Crystal, Symmetry, Case, Theory, Remark, Vertical emission energy if radiative (electron capture at charge 0) [eV], Vertical photoionization energy (electron release from charge -1) [eV]
monoclinic hafnium oxide, P2_1/c, "nitrogen at an interstitial site, spin-polarized, total moment 1 μB at charge state 0 and 0 μB at charge state -1", DD-r2SCAN, such values missed their lab check, 1.65, 5.13